First-principles data

formula & symmetry & case & theory & result \\
\hline
gallium(III) nitride & No. 186 & ordered alloy with silicon at a site fraction x = 1/8 on the nitrogen sublattice, wurtzite phase, neutral Ga8N7Si cell with P3m1 symmetry & RPBE & average lattice parameter a referred to the host unit cell 3.333 Å; average lattice parameter c referred to the host unit cell 5.511 Å \\
gallium(III) arsenide & No. 216 & ordered alloy with beryllium at a site fraction x = 1/8 on the gallium sublattice, F-43m Ga7BeAs8 simulation cell, zero net charge & GGA-PBEsol & average lattice parameter a referred to the host unit cell 5.589 Å \\